Computed values

When F1 S1 Sm1 in P4/nmm is calculated with r2SCAN, the mean LO phonon frequency ω$_{LO}$ is 43 meV.
We ran r2SCAN on K2NiF4-type Rb2MgF4 in I4/mmm (at 300 K) and found that its lattice contribution to the thermal conductivity parallel to a is 4.0 W/mK, its phonon thermal conductivity along b is 4.0 W/mK and its lattice part of the thermal conductivity along c is 2.2 W/mK.
When holes in O4 Pb1 S1 in Pnma is calculated with r²SCAN + spin-orbit coupling, the maximum PF/τ at 300 K is 20 ×10¹⁰ W/(m K² s), the maximum PF/τ at 600 K is 32 ×10¹⁰ W/(m K² s) and the maximum PF/τ at 900 K is 36 ×10¹⁰ W/(m K² s).
When B2 Ba1 Ge1 S6 in P1 is calculated with r2SCAN (remark: signs depend on the cell's orientation), the piezo coefficient d11 is -0.8 pC/N, the piezo coefficient d12 is 2.3 pC/N, the piezo coefficient d13 is -0.9 pC/N, the piezo coefficient d14 is 2.6 pC/N, the piezo coefficient d15 is -0.3 pC/N and the piezo coefficient d16 is -15.9 pC/N.
When Ag2 As1 Bi1 Se4 in Imma is calculated with r2SCAN, the Fermi-level density of states g(E$_F$) in the presence of SOC is 0.02 per eV per atom.
When IrSbAs in P21/c is calculated with r²SCAN + spin-orbit coupling (remark: The undoped crystal's own electrons and holes change the coefficient by 10 μV/K or more up to 10¹⁸ per cm³ at 900 K, and the second set's often at heavier doping and lower temperature too. Those values hang on the gap, and on giving electrons and holes the same relaxation time. r2SCAN usually makes a gap too narrow. HSE06 gives these bands a gap of 1.22 eV), the undoped thermopower at 600 K with ∇T along the direction of best electrical conduction is 410 uV/K, the undoped thermopower at 900 K with ∇T along the direction of best electrical conduction is 283 uV/K, the thermoelectric power of the undoped crystal along its second-best conducting axis at 600 K is 143 uV/K, the thermoelectric power of the undoped crystal along its second-best conducting axis at 900 K is 145 uV/K, the thermoelectric power of the undoped crystal along its least conducting principal axis at 600 K is 35 uV/K and the thermoelectric power of the undoped crystal along its least conducting principal axis at 900 K is 18 uV/K.
When Al1 F6 Ga1 Zn1 in P312 is calculated with r2SCAN (remark: signs depend on the cell's orientation), the piezo coefficient d14 is 9.5 pC/N and the piezo coefficient d22 is -11.7 pC/N.
When As1 Er1 Te1 in Pnma is calculated with r2SCAN, the Froehlich coupling parameter of the electron polaron is 0.170, the electron polaron binding energy E$_p$ is 3.1 meV, the effective mass of the electron polaron is 0.18 m₀ and the mean LO phonon frequency ω$_{LO}$ is 18 meV.